formula	space group	functional	elastic stiffness coefficient c44 [GPa]	ν_VRH	longitudinal wave speed cL in a polycrystal [km/s]	transverse wave speed cT in a polycrystalline solid [km/s]	θD from elastic constants [K]
Ti3Fe4Ga	P4/mmm, No. 123	PET-OMat-S (machine-learned potential)	79.57	0.268	6.459	3.635	516.8